At the DD-PBE0 on HSE06 geometries level, the complex formed by a F dopant on an O site and a Sn monovacancy in tetragonal rutile stannic oxide (charge -2, spin 1/2, about C1 symmetry, nucleus: Sn with 6 O at 1.93 to 2.12 Å, 2.1 Å from the atom with the most spin) (remark: the isotropic part lacks core polarization) shows an a_iso(¹¹⁹Sn) of 159 MHz and an A_dip(¹¹⁹Sn) (A∥ = A_iso + 2A_dip) of 6.02 MHz.